First-principles data

When Sr2GaTaO6 (I4/m) is calculated with r2SCAN+rVV10, the mass density is 7.11 g cm⁻³ and the cohesive energy per atom is 6.32 eV/atom.